Computed values

At the MACE-MPA-0 (machine-learned potential) level, YBaCuRuO5 (P4mm) shows a bulk modulus B of 110 GPa. According to PBEsol+D3(BJ), Cs<sub>6</sub>OI<sub>4</sub> (#167) has a calculated minimum direct band gap of 1.852 eV.